SevenNet-0+D3(BJ) (machine-learned potential) run on Cu2InGaO4 (Pmma) (remark: without LO-TO splitting) finished: highest phonon wavenumber at q = 0 (without LO–TO splitting) = 728 cm-1